Calculated properties

compound, case, functional, remark, "shortest interfacial Hf-O bond, adsorbate Hf to substrate O [angstrom]", "shortest O-H···N hydrogen bond length, from surface H to acceptor N [angstrom]", "largest Hf-N bond length change, adsorbed minus free molecule [angstrom]", "largest C-N bond length change, adsorbed minus free molecule [angstrom]"
"Hf(NMe2)4 adsorbed on AlN(10-10), with one OH on each top Al and one H on each top N", "coverage 1.08 per nm², intact", r²SCAN+rVV10, "the surface is metastable, as it has a lower form; at best metastable, as a reacted form is lower in r2SCAN+rVV10", 2.40, 1.73, 0.076, 0.012